formula	case	functional	rise of the Br (at 16.17 fs) [Å]	rise of the Br (at 34.9 fs) [Å]	rise of the Br (at 53.61 fs) [Å]	rise of the Br (at 81.43 fs) [Å]	rise of the Br (at 121.18 fs) [Å]
Si(100)-(2×1), with one H on each dimer atom, then modified (H replaced by Br: 6.8 per nm²)	recoil ejection of Br from the surface, kick along the outward normal to the Br atom, which has 1 Br-Si bond to the surface and is outermost, 1.18 nm² cell at 0 K, one trajectory after a recoil of 4.862 eV	r2SCAN molecular dynamics	0.53	1.06	1.50	2.00	2.53